Q: What does r2SCAN+rVV10 with HSE06 band edges give for an interstitial H atom in HgZn$_3$Te$_4$ (Pmn2$_1$)?
A: The zero phonon line (hole capture at charge 0) is 1.29 eV, the relaxation energy (hole capture at charge 0) is 0.63 eV, the mean phonon energy (hole capture at charge 0) is 137 meV and the classical barrier to nonradiative capture (hole capture at charge 0) is 0.18 eV.